Computed values

clean (0001) facet of Ru, reaction Hf(NEtMe)4 → Hf(NEtMe)3* + NEtMe* (Hf(NEtMe)4 = tetrakis(ethylmethylamido)hafnium) at a full inhibitor layer of ethanol (bound by EtOH → C2H5O* + ½ H2; 5.7 per nm²), less one molecule per cell,, 1.57 nm² supercell; rev-vdW-DF2//r2SCAN+rVV10 (remark: not checked against measurements; a product has no bond to the surface, and might desorb; includes a rearrangement of the surface; the inhibitors move aside, over an unknown barrier); reaction energy (from the separated reactants to the adsorbed products): -0.99 eV
surface reaction SiH3Br_ads → SiH2Br_ads + H_ads on single-crystal Mo(111); RPBE//rev-vdW-DF2 (remark: not checked against measurements); reaction energy (each species adsorbed separately): -0.73 eV